{"compound": "PtAu₂ZrO₅", "space_group": "#6", "method": "r2SCAN", "magnetization M [μB per atom]": 0.02}
{"compound": "PrFeO3", "space_group": "Pnma", "method": "r2SCAN+U", "remark": "4f moments left out", "magnetization M [μB per atom]": 0.00}
{"compound": "HfNbSi₂", "space_group": "#26", "method": "r2SCAN", "magnetization M [μB per atom]": 0.00}
{"compound": "YGa4N5", "space_group": "Cmc21", "method": "r2SCAN", "magnetization M [μB per atom]": 0.00}
{"compound": "Hf₅Fe₂Cu", "space_group": "#8", "method": "r2SCAN", "magnetization M [μB per atom]": 0.00}
{"compound": "MnFeF5", "space_group": "P21/c", "method": "r2SCAN+U", "magnetization M [μB per atom]": 0.00}
{"compound": "VCuSi", "space_group": "P-62m", "method": "r2SCAN", "magnetization M [μB per atom]": 0.61}
{"compound": "Ni₆FeO₇", "space_group": "#38", "method": "r2SCAN+U", "magnetization M [μB per atom]": 0.00}